DFT results

Formula, Symmetry, Method, Density of electronic states at ε_F [per eV per atom]
Co2Ni5Rh, Pbam, r2SCAN, 0.77
Pd4P, "I41/a, tetragonal", r2SCAN, 0.40
V2Mo2Al, "C2/m, monoclinic", r2SCAN, 0.95
ordered In0.875Al0.125, "Fm-3m, cubic", r2SCAN, 0.49
Hf2AsS2, "R-3m, rhombohedral", r2SCAN+rVV10, 0.32
bismuth nickelate (BiNiO3), "R-3, rhombohedral", r2SCAN+U, 0.27
VRhGa, "P-62m, hexagonal", r2SCAN, 0.21
Sc2Rh3Si5, "C2/c, monoclinic", r2SCAN, 0.34
Pd5B, "Cm, monoclinic", r2SCAN, 0.56
Y3Ag2Ga4, "C2/m, monoclinic", r2SCAN, 0.41
YInPo2, R-3m, r2SCAN+rVV10, 0.016
PdAl, "R-3, rhombohedral", r2SCAN, 0.21
MgRh2Zn2Ga2, "R-3m, rhombohedral", r2SCAN, 0.43
Mg12Pd6Ga, R-3, r2SCAN, 0.38
CaFeAl11, C2/m, r2SCAN, 0.41
YCu2Sb2O4S2, I4/mmm, r2SCAN+rVV10, 0.23
Na3Hg2, P42/mnm, r2SCAN, 0.35
Ca2Pd3ZnSn4, "P-4m2, tetragonal", r2SCAN, 0.42
LaRu2P, "Cmcm, orthorhombic", r2SCAN, 0.45
Ca3Pa2ZrN6, "C2/m, monoclinic", r2SCAN, 0.49
Ca2Rh5AgB2, "P4/mbm, tetragonal", r2SCAN, 0.40
YMgAgAu, "F-43m, cubic", r2SCAN, 0.54
Zr4Cu3As8, "P-4m2, tetragonal", r2SCAN, 0.32
Hf2TiNi2Pd2As4, "Pm, monoclinic", r2SCAN, 0.12